1. bare TiN(100), surface Ti atom (bonded to 5 N, and to Cl of the adsorbate; 0.1 Å above the adsorbate-free surface's top heavy atom; one of 2 alike) beside the adsorbed product of the step TiCl3* → TiCl2* + Cl* (earlier: TiCl4 dissociates at its bond to Cl), coverage 0.86 per nm²: r2SCAN+rVV10 (remark: the product may have lower forms) Ti-N bond length (min) 2.10 Å, largest bond length d(Ti–N) 2.22 Å, d(Ti–Cl_ads) 2.31 Å
2. clean (001) face of TiSi2 in the C54 structure, Ti atom (bonded to 4 N, and to 2 Si of the surface) of intact adsorbed Ti(NMe2)4, θ = 0.64 nm⁻²: r2SCAN+rVV10 (remark: the thin slab distorts; the surface is metastable, as it has a lower form; partly dissociated, with a bond stretched by over 18%) Ti-N bond length (min) 1.96 Å, largest bond length d(Ti–N) 2.33 Å, shortest adsorbate–surface Ti–Si distance 2.70 Å, max. Ti-Si bond length (adsorbate-substrate) 2.73 Å, height above the topmost non-hydrogen atom of the adsorbate-free surface 2.3 Å
3. bare, unpassivated (110) InP, Ti atom (in C6H18N3Ti; bonded to 3 N, and to P of the surface) of the adsorbed product of the step Ti(NMe2)4 → Ti(NMe2)3* + NMe2*, θ = 0.68 nm⁻²: r2SCAN+rVV10 (remark: the product may have lower forms) Ti-N bond length (min) 1.86 Å, largest bond length d(Ti–N) 2.09 Å, adsorbate–surface Ti–P bond length 2.49 Å, height above the topmost non-hydrogen atom of the adsorbate-free surface 1.7 Å